Calculated properties

- CaCrO3 in C2/c: r2SCAN+U energy above hull 56 meV/atom, density 4.44 g/cm³
- AuPd6V in No. 123: r2SCAN mean Bader basin volume (V) 9.8 Å³, mean Bader basin volume (Pd) 15.4 Å³, mean Bader basin volume (Au) 17.5 Å³
- AlMg3Ba in No. 11: r2SCAN resistivity times mean free path along worst axis 51.0 ×10⁻¹⁶ Ω m²
- Y5Sc4Ga4 in I4/m: r2SCAN volume 24.6 Å³/atom
- GaLaSe2 in No. 11: r2SCAN+rVV10 distance to the next valence band 0.33 eV
- NaInCr2O8·2H2O in No. 12: r2SCAN electron density of states mass 7.4 m_e, effective density of conduction states at 300 K 5.1e+20 per cm³, distance to the next conduction band 0.08 eV, hole mass 3.2 m_e, hole density of states mass 4.2 m_e, effective density of valence states at 300 K 2.2e+20 per cm³
- Zn3PtCa4 in No. 25: r2SCAN plasma frequency 3.93 eV, rms Fermi velocity 4.68 ×10⁵ m/s, resistivity times mean free path 16.6 ×10⁻¹⁶ Ω m², lowest plasma frequency 2.79 eV, highest plasma frequency 4.89 eV, resistivity times mean free path along best axis 11.3 ×10⁻¹⁶ Ω m²
- AuMnNa2Br6 in No. 1: r2SCAN+U+rVV10 shifted to the HSE06 gap refractive index at 589 nm (at 21° from b) 1.24, refractive index at 589 nm (at 56° from c) 1.50, refractive index at 589 nm (at 37° from a) 1.87
- Ta2Mn3O8 in No. 88: r2SCAN+U mean Bader basin volume (Mn) 10.7 Å³, mean Bader basin volume (Ta) 9.1 Å³, mean Bader basin volume (O) 13.2 Å³
- Sn2Fe6Ca3O16 in No. 6: r2SCAN Curie Weiss temperature -480 K
- C13H12N2O2 in No. 2: HSE06 calculated band gap 3.51 eV
- L10 TiGa in P4/mmm: r2SCAN mean Bader charge (Ti) 0.95 e, mean Bader charge (Ga) -0.95 e
- Am4Pa2O11 in No. 5: r2SCAN hole mass (at 19° from the normal to the bc plane) 16 m_e, hole mass (at 19° from c) 35 m_e
- HgPo in Fm-3m: r2SCAN+rVV10 elastic constant (C11) 92.7 GPa, elastic constant (C12) 34.7 GPa, elastic constant (C44) 11.4 GPa
- Sn2Rh3Mg in No. 65: r2SCAN electrons per atom (filled shells, Rh 4d) 8.6, band centre from the Fermi level (filled shells, Rh 4d) -2.77 eV, electrons per atom (filled shells, Sn 5s) 1.3, band centre from the Fermi level (filled shells, Sn 5s) -8.88 eV, electrons per atom (filled shells, Sn 5p) 2.7, band centre from the Fermi level (filled shells, Sn 5p) -4.50 eV
- ZnMgSi in No. 62: r2SCAN states at the Fermi level 0.22 per eV per atom
- Co6Ge2P in No. 189: r2SCAN states at the Fermi level per eV per atom of its element (Co 3d) 0.40, states at the Fermi level per eV per atom of its element (Ge 4s) 0.020, states at the Fermi level per eV per atom of its element (Ge 4p) 0.096, states at the Fermi level per eV per atom of its element (P 3p) 0.058
- FeRuPtGa in F-43m: r2SCAN interband ε2 (0.5 eV) 18, interband ε2 (0.75 eV) 17, interband ε2 (1 eV) 17, interband ε2 (1.25 eV) 18, interband ε2 (1.5 eV) 19, interband ε2 (2 eV) 27
- PN4H8At in No. 125: r2SCAN+rVV10 electron density of states mass 0.38 m_e, effective density of conduction states at 300 K 5.8e+18 per cm³, distance to the next conduction band 1.47 eV, hole mass 1.4 m_e, hole density of states mass 2.5 m_e, effective density of valence states at 300 K 9.6e+19 per cm³
- ZnRuLa2C in No. 123: r2SCAN volume 22.2 Å³/atom
- AgAsOS in No. 4: r2SCAN mean Bader basin volume (Ag) 22.7 Å³, mean Bader basin volume (As) 19.0 Å³, mean Bader basin volume (O) 15.9 Å³, mean Bader basin volume (S) 25.3 Å³
- Pb2O(SeO4) in C2/m: r2SCAN elastic constant (C11) 83.9 GPa, elastic constant (C12) 36.1 GPa, elastic constant (C13) 22.2 GPa, elastic constant (C22) 82.2 GPa, elastic constant (C23) 16.9 GPa, elastic constant (C33) 73.4 GPa
- Ca2Pd3AuSn4 in P-4m2: r2SCAN mean Bader basin volume (Ca) 15.4 Å³, mean Bader basin volume (Pd) 24.5 Å³, mean Bader basin volume (Au) 26.3 Å³, mean Bader basin volume (Sn) 24.1 Å³
- InPt2RhBa8 in No. 10: r2SCAN states at Fermi level with spin-orbit coupling 0.61 per eV per atom